ordered MoS₀.₅Se₁.₅ (space group P3m1) / HSE06@PBE / theoretical max. energy gap near EF 1.155 eV / theoretical HOMO-LUMO gap 1.155 eV